amorphous gallium zinc oxide with an atomic Ga:Zn ratio of 1:2, O atom (bonded to 1 Ga and 2 Zn; 2.63 Å from the defect) at an O vacancy (charge 0; the missing O was bonded to 3 Ga and 1 Zn; nearest metals Ga at 1.6 Å, Ga at 1.7 Å, Ga at 2.1 Å, Zn at 2.4 Å and Ga at 3.1 Å) / r2SCAN meta-GGA (remark: not checked against measurements; a learned potential made the glass; with the core hole its sign may differ) / initial-state contribution to the O 1s binding energy shift from the average over O atoms in the defect-free film -0.09 eV / O 1s binding energy shift in the initial-state approximation, relative to the same atom without the defect 0.29 eV
amorphous phase of In-Ga-Zn-O with 1:2:1 cation stoichiometry, O atom (neighbours Ga at 2.00 Å (which has 6 O), Zn at 2.02 Å (4 O), In at 2.19 Å (6 O), In at 2.19 Å (5 O)), defect-free, quenched sample 8 / r2SCAN meta-GGA (remark: not checked against measurements; a learned potential made the glass) / initial-state contribution to the O 1s binding energy shift from the average over O atoms in the defect-free film -0.06 eV
amorphous indium zinc oxide with an atomic In:Zn ratio of 2:1, O atom (bonded to 3 In and 1 Zn; 3.68 Å from the defect) at an O vacancy holding one H (charge +1; as H on metal; the missing O was bonded to 4 In; nearest metals In at 2.1 Å, In at 2.2 Å, In at 2.4 Å, In at 2.8 Å and Zn at 3.7 Å) / r2SCAN meta-GGA (remark: not checked against measurements; a learned potential made the glass; the structure isn't a minimum in HSE06; without the cell's charged background, about 0.2 eV higher per unit of positive charge; with the core hole its sign may differ) / initial-state contribution to the O 1s binding energy shift from the average over O atoms in the defect-free film 0.18 eV / O 1s binding energy shift in the initial-state approximation, relative to the same atom without the defect -0.04 eV
amorphous indium gallium oxide with an atomic In:Ga ratio of 2:1, O atom (bonded to 1 In and 2 Ga; 3.28 Å from the defect) at an O vacancy holding one H (charge -1; as H on metal; the missing O was bonded to 2 In and 2 Ga; nearest metals In at 1.9 Å, Ga at 2.1 Å, In at 2.2 Å, Ga at 2.3 Å and Ga at 3.4 Å) / r2SCAN meta-GGA (remark: not checked against measurements; a learned potential made the glass; it may ionize in a larger cell; metals trap two of the electrons, and in HSE06 such forms are almost never as stable as charge +1; includes a lasting rearrangement of the glass; without the cell's charged background, about 0.2 eV higher per unit of positive charge; with the core hole its sign may differ) / initial-state contribution to the O 1s binding energy shift from the average over O atoms in the defect-free film -0.14 eV / O 1s binding energy shift in the initial-state approximation, relative to the same atom without the defect -0.10 eV
amorphous phase of In-Ga-Zn-O with 1:1:4 cation stoichiometry, O atom (bonded to 2 In and 2 Zn; 3.92 Å from the defect) at an O vacancy with one H 3.8 Å away (charge -1; as H on metal; the missing O was bonded to 1 In, 1 Ga and 2 Zn; the metals nearest to the vacant site are Zn at 1.6 Å, In at 1.6 Å, Zn at 2.1 Å, Zn at 2.4 Å and Ga at 2.9 Å) / r2SCAN meta-GGA (remark: not checked against measurements; a learned potential made the glass; it may ionize in a larger cell; metals trap two of the electrons, and in HSE06 such forms are almost never as stable as charge +1; without the cell's charged background, about 0.2 eV higher per unit of positive charge; with the core hole its sign may differ) / initial-state contribution to the O 1s binding energy shift from the average over O atoms in the defect-free film -0.37 eV / O 1s binding energy shift in the initial-state approximation, relative to the same atom without the defect -0.01 eV
amorphous gallium zinc oxide with an atomic Ga:Zn ratio of 2:1, O atom (bonded to 1 Ga and 2 Zn; 3.35 Å from the defect) at interstitial H (charge +1; as a hydroxyl; nearest metals Ga at 2.4 Å, Zn at 2.5 Å, Ga at 2.6 Å, Ga at 3.0 Å and Ga at 3.1 Å) / r2SCAN meta-GGA (remark: not checked against measurements; a learned potential made the glass; without the cell's charged background, about 0.2 eV higher per unit of positive charge; with the core hole its sign may differ) / initial-state contribution to the O 1s binding energy shift from the average over O atoms in the defect-free film -0.52 eV / O 1s binding energy shift in the initial-state approximation, relative to the same atom without the defect 0.22 eV
amorphous phase of In-Ga-Zn-O with 2:1:1 cation stoichiometry, O atom (bonded to 2 In and 1 Ga; 2.84 Å from the defect) at an O vacancy with one H 2.1 Å away (charge -1; as H on metal; the missing O was bonded to 2 In and 1 Ga; the metals nearest to the vacant site are Ga at 1.5 Å, In at 1.7 Å, In at 2.3 Å, Ga at 3.8 Å and In at 3.9 Å) / r2SCAN meta-GGA (remark: not checked against measurements; a learned potential made the glass; metals trap two of the electrons, and in HSE06 such forms are almost never as stable as charge +1; without the cell's charged background, about 0.2 eV higher per unit of positive charge; with the core hole its sign may differ) / initial-state contribution to the O 1s binding energy shift from the average over O atoms in the defect-free film -0.27 eV / O 1s binding energy shift in the initial-state approximation, relative to the same atom without the defect -0.06 eV
amorphous phase of In-Ga-Zn-O with 5:1:6 cation stoichiometry, O atom (bonded to 3 In; 3.02 Å from the defect) at an O vacancy (charge +2; the missing O was bonded to 1 In and 2 Zn; nearest metals In at 2.2 Å, Zn at 2.7 Å, Zn at 2.8 Å, Zn at 2.8 Å and Zn at 3.0 Å) / r2SCAN meta-GGA (remark: not checked against measurements; a learned potential made the glass; includes a lasting rearrangement of the glass; without the cell's charged background, about 0.2 eV higher per unit of positive charge; with the core hole its sign may differ) / initial-state contribution to the O 1s binding energy shift from the average over O atoms in the defect-free film -0.51 eV / O 1s binding energy shift in the initial-state approximation, relative to the same atom without the defect -0.17 eV
amorphous In-Ga-Zn oxide (In:Ga:Zn = 2:1:2), O atom (bonded to 2 In and 1 Zn; 2.76 Å from the defect) at an O vacancy holding two H (charge +2; as one H on metal and a hydroxyl; the missing O was bonded to 1 In, 1 Ga and 1 Zn; nearest metals Ga at 1.7 Å, In at 2.3 Å, Zn at 2.4 Å, In at 3.3 Å and Zn at 3.4 Å) / r2SCAN meta-GGA (remark: not checked against measurements; a learned potential made the glass; without the cell's charged background, about 0.2 eV higher per unit of positive charge; with the core hole its sign may differ) / initial-state contribution to the O 1s binding energy shift from the average over O atoms in the defect-free film -0.07 eV / O 1s binding energy shift in the initial-state approximation, relative to the same atom without the defect -0.18 eV
amorphous Ga2O3, O atom (neighbours Ga at 1.90 Å (which has 4 O), Ga at 1.94 Å (4 O), Ga at 1.98 Å (5 O); 1.47 Å from the defect) at an O vacancy (charge +2; the missing O was bonded to 4 Ga; nearest metals Ga at 2.1 Å, Ga at 2.1 Å, Ga at 2.3 Å, Ga at 2.4 Å and Ga at 3.1 Å) / r2SCAN meta-GGA (remark: not checked against measurements; a learned potential made the glass; without the cell's charged background, about 0.2 eV higher per unit of positive charge; with the core hole its sign may differ) / initial-state contribution to the O 1s binding energy shift from the average over O atoms in the defect-free film 0.83 eV / O 1s binding energy shift in the initial-state approximation, relative to the same atom without the defect 1.14 eV
amorphous phase of In-Ga-Zn-O with 1:4:1 cation stoichiometry, O atom (bonded to 3 Ga; 2.90 Å from the defect) at interstitial H (charge -1; as a hydroxyl; nearest metals Ga at 2.4 Å, Ga at 2.5 Å, Ga at 2.6 Å, Ga at 3.0 Å and In at 3.1 Å) / r2SCAN meta-GGA (remark: not checked against measurements; a learned potential made the glass; metals trap two of the electrons, and in HSE06 such forms are almost never as stable as charge +1; without the cell's charged background, about 0.2 eV higher per unit of positive charge; with the core hole its sign may differ) / initial-state contribution to the O 1s binding energy shift from the average over O atoms in the defect-free film 0.67 eV / O 1s binding energy shift in the initial-state approximation, relative to the same atom without the defect 0.03 eV
amorphous gallium zinc oxide with an atomic Ga:Zn ratio of 1:1, O atom (bonded to 3 Ga; 2.97 Å from the defect) at an O vacancy (charge 0; the missing O was bonded to 2 Ga and 1 Zn; nearest metals Ga at 1.5 Å, Ga at 1.7 Å, Ga at 3.5 Å, Ga at 3.6 Å and Zn at 3.6 Å) / r2SCAN meta-GGA (remark: not checked against measurements; a learned potential made the glass; includes a lasting rearrangement of the glass; with the core hole its sign may differ) / initial-state contribution to the O 1s binding energy shift from the average over O atoms in the defect-free film 0.25 eV / O 1s binding energy shift in the initial-state approximation, relative to the same atom without the defect -0.14 eV
amorphous phase of In-Ga-Zn-O with 2:3:1 cation stoichiometry, O atom (bonded to 3 In and 1 Ga; to 2 In and 1 Ga without the defect; 2.63 Å from the defect) at an O vacancy holding one H (charge +1; as H on metal; the missing O was bonded to 1 In, 2 Ga and 1 Zn; nearest metals Ga at 1.8 Å, Zn at 2.2 Å, In at 2.4 Å, Ga at 3.1 Å and Zn at 3.5 Å) / r2SCAN meta-GGA (remark: not checked against measurements; a learned potential made the glass; includes a lasting rearrangement of the glass; without the cell's charged background, about 0.2 eV higher per unit of positive charge; with the core hole its sign may differ) / initial-state contribution to the O 1s binding energy shift from the average over O atoms in the defect-free film 0.22 eV / O 1s binding energy shift in the initial-state approximation, relative to the same atom without the defect -0.14 eV
amorphous In-Ga-Zn oxide (In:Ga:Zn = 1:3:6), O atom (bonded to 1 In and 3 Zn; 3.61 Å from the defect) at an O vacancy holding one H (charge -1; as H on metal; the missing O was bonded to 1 Ga and 3 Zn; nearest metals Ga at 1.8 Å, Zn at 2.0 Å, Zn at 2.0 Å, Zn at 2.6 Å and In at 3.3 Å) / r2SCAN meta-GGA (remark: not checked against measurements; a learned potential made the glass; it may ionize in a larger cell; metals trap two of the electrons, and in HSE06 such forms are almost never as stable as charge +1; without the cell's charged background, about 0.2 eV higher per unit of positive charge; with the core hole its sign may differ) / initial-state contribution to the O 1s binding energy shift from the average over O atoms in the defect-free film -0.32 eV / O 1s binding energy shift in the initial-state approximation, relative to the same atom without the defect -0.07 eV
amorphous InGaZnO4, O atom (bonded to 2 In, 1 Ga and 1 Zn; 3.80 Å from the defect) at an O vacancy with one H 2.7 Å away (charge -1; as H on metal; the missing O was bonded to 1 In and 3 Zn; the metals nearest to the vacant site are In at 1.4 Å, Zn at 2.2 Å, Zn at 2.4 Å, Zn at 3.0 Å and In at 3.2 Å) / r2SCAN meta-GGA (remark: not checked against measurements; a learned potential made the glass; metals trap two of the electrons, and in HSE06 such forms are almost never as stable as charge +1; includes a lasting rearrangement of the glass; without the cell's charged background, about 0.2 eV higher per unit of positive charge; with the core hole its sign may differ) / initial-state contribution to the O 1s binding energy shift from the average over O atoms in the defect-free film 0.22 eV / O 1s binding energy shift in the initial-state approximation, relative to the same atom without the defect 0.01 eV
amorphous gallium zinc oxide with an atomic Ga:Zn ratio of 1:5, O atom (bonded to 4 Zn; 3.74 Å from the defect) at interstitial H (charge -1; as a hydroxyl; nearest metals Zn at 2.5 Å, Zn at 2.5 Å, Zn at 2.6 Å, Zn at 2.6 Å and Zn at 2.9 Å) / r2SCAN meta-GGA (remark: not checked against measurements; a learned potential made the glass; it may ionize in a larger cell; metals trap two of the electrons, and in HSE06 such forms are almost never as stable as charge +1; includes a lasting rearrangement of the glass; without the cell's charged background, about 0.2 eV higher per unit of positive charge; with the core hole its sign may differ) / initial-state contribution to the O 1s binding energy shift from the average over O atoms in the defect-free film 0.28 eV / O 1s binding energy shift in the initial-state approximation, relative to the same atom without the defect 0.02 eV
amorphous gallium zinc oxide with an atomic Ga:Zn ratio of 5:1, O atom (bonded to 3 Ga; 2.72 Å from the defect) at an O vacancy (charge 0; the missing O was bonded to 3 Ga; nearest metals Ga at 1.5 Å, Ga at 1.7 Å, Ga at 2.9 Å, Ga at 3.0 Å and Zn at 3.5 Å) / r2SCAN meta-GGA (remark: not checked against measurements; a learned potential made the glass; with the core hole its sign may differ) / initial-state contribution to the O 1s binding energy shift from the average over O atoms in the defect-free film 0.59 eV / O 1s binding energy shift in the initial-state approximation, relative to the same atom without the defect 0.27 eV
amorphous indium gallium oxide with an atomic In:Ga ratio of 1:1, O atom (bonded to 2 In and 1 Ga; 2.86 Å from the defect) at an O vacancy (charge +2; the missing O was bonded to 2 In and 1 Ga; nearest metals In at 2.1 Å, In at 2.7 Å, Ga at 3.0 Å, Ga at 3.0 Å and Ga at 3.2 Å) / r2SCAN meta-GGA (remark: not checked against measurements; a learned potential made the glass; includes a lasting rearrangement of the glass; without the cell's charged background, about 0.2 eV higher per unit of positive charge; with the core hole its sign may differ) / initial-state contribution to the O 1s binding energy shift from the average over O atoms in the defect-free film 0.01 eV / O 1s binding energy shift in the initial-state approximation, relative to the same atom without the defect -0.25 eV
amorphous phase of In-Ga-Zn-O with 1:3:2 cation stoichiometry, O atom (bonded to 2 In and 1 Ga; to 2 In and 2 Ga without the defect; 3.89 Å from the defect) at an O vacancy holding one H (charge -1; as H on metal; the missing O was bonded to 2 Ga and 1 Zn; nearest metals Ga at 1.5 Å, Ga at 1.6 Å, Zn at 2.0 Å, Ga at 3.5 Å and Zn at 3.5 Å) / r2SCAN meta-GGA (remark: not checked against measurements; a learned potential made the glass; metals trap two of the electrons, and in HSE06 such forms are almost never as stable as charge +1; without the cell's charged background, about 0.2 eV higher per unit of positive charge; with the core hole its sign may differ) / initial-state contribution to the O 1s binding energy shift from the average over O atoms in the defect-free film -0.26 eV / O 1s binding energy shift in the initial-state approximation, relative to the same atom without the defect -0.04 eV
amorphous phase of In-Ga-Zn-O with 3:1:1 cation stoichiometry, O atom (bonded to 2 In, 1 Ga and 1 Zn; to 1 In, 1 Ga and 1 Zn without the defect; 3.69 Å from the defect) at an O vacancy holding two H (charge 0; as two H on metals; the missing O was bonded to 1 In and 2 Ga; nearest metals Ga at 2.0 Å, Ga at 2.2 Å, In at 2.7 Å, In at 3.4 Å and In at 3.6 Å) / r2SCAN meta-GGA (remark: not checked against measurements; a learned potential made the glass; with the core hole its sign may differ) / initial-state contribution to the O 1s binding energy shift from the average over O atoms in the defect-free film -0.09 eV / O 1s binding energy shift in the initial-state approximation, relative to the same atom without the defect 0.11 eV
amorphous In-Ga-Zn oxide (In:Ga:Zn = 3:2:1), O atom (of a hydroxyl; neighbours In at 2.21 Å (which has 6 O), In at 2.22 Å (5 O), In at 2.55 Å (4 O); H at 0.969 Å; 0.97 Å from the defect) at interstitial H (charge -1; as a hydroxyl; nearest metals In at 2.6 Å, Ga at 2.6 Å, In at 2.6 Å, In at 2.6 Å and Ga at 2.9 Å) / r2SCAN meta-GGA (remark: not checked against measurements; a learned potential made the glass; it may ionize in a larger cell; metals trap two of the electrons, and in HSE06 such forms are almost never as stable as charge +1; without the cell's charged background, about 0.2 eV higher per unit of positive charge; with the core hole its sign may differ) / initial-state contribution to the O 1s binding energy shift from the average over O atoms in the defect-free film 0.59 eV / O 1s binding energy shift in the initial-state approximation, relative to the same atom without the defect 1.00 eV
amorphous indium zinc oxide with an atomic In:Zn ratio of 1:5, O atom (of a hydroxyl; neighbours Zn at 1.99 Å (which has 4 O), Zn at 2.15 Å (4 O), Zn at 2.18 Å (5 O); H at 0.997 Å; 1.0 Å from the defect) at interstitial H (charge +1; as a hydroxyl; nearest metals Zn at 2.2 Å, Zn at 2.4 Å, Zn at 2.6 Å, Zn at 2.7 Å and In at 2.8 Å) / r2SCAN meta-GGA (remark: not checked against measurements; a learned potential made the glass; without the cell's charged background, about 0.2 eV higher per unit of positive charge; with the core hole its sign may differ) / initial-state contribution to the O 1s binding energy shift from the average over O atoms in the defect-free film 0.77 eV / O 1s binding energy shift in the initial-state approximation, relative to the same atom without the defect 1.18 eV
amorphous In2O3, O atom (bonded to 3 In; 2.67 Å from the defect) at an O vacancy (charge 0; the missing O was bonded to 3 In; nearest metals In at 1.9 Å, In at 2.0 Å, In at 2.3 Å, In at 2.5 Å and In at 3.4 Å) / r2SCAN meta-GGA (remark: not checked against measurements; a learned potential made the glass; it may ionize in a larger cell; includes a lasting rearrangement of the glass; with the core hole its sign may differ) / initial-state contribution to the O 1s binding energy shift from the average over O atoms in the defect-free film 0.29 eV / O 1s binding energy shift in the initial-state approximation, relative to the same atom without the defect 0.53 eV
amorphous phase of In-Ga-Zn-O with 5:1:3 cation stoichiometry, O atom (bonded to 2 In and 2 Zn; 2.68 Å from the defect) at interstitial H (charge -1; as a hydroxyl; nearest metals In at 2.5 Å, In at 2.5 Å, Zn at 2.5 Å, In at 2.6 Å and In at 2.7 Å) / r2SCAN meta-GGA (remark: not checked against measurements; a learned potential made the glass; it may ionize in a larger cell; metals trap two of the electrons, and in HSE06 such forms are almost never as stable as charge +1; includes a lasting rearrangement of the glass; without the cell's charged background, about 0.2 eV higher per unit of positive charge; with the core hole its sign may differ) / initial-state contribution to the O 1s binding energy shift from the average over O atoms in the defect-free film 0.00 eV / O 1s binding energy shift in the initial-state approximation, relative to the same atom without the defect -0.42 eV